| Crystal | Space group | System | Method | Remark | Directional harmonic mean hole mass ⟨1/m_h*⟩⁻¹ [m_e] |
|---|---|---|---|---|---|
| In3Al2PSb4 | Cm | - | DFT (r2SCAN) | - | 0.121 |
| CaTiAs2O8 | C2/m | - | DFT (r2SCAN) | doubtful | 3.288 |
| C8H26Al2N4 | P-1 | at 6 GPa | DFT (LDA) | - | 2.721 |
| Y2SeO6 | I-42m | -1% isotropic strain within the (110) plane | DFT (LDA) | doubtful | 1.822 |
| C6H2Br2N2O | P212121 | under 1 GPa | r2SCAN+D3(BJ) | doubtful: two programs disagree under rVV10 | 5.369 |
| CuGaSi2O6 | R3 | +1% isotropic strain within the (0001) plane | TASK | doubtful | 4.724 |
| Cs2SnClBr5 | I4mm | - | LAK | doubtful | 1.252 |
| CsHg2AlTe4 | I222 | - | hybrid DFT (HSE06) | doubtful | 1.090 |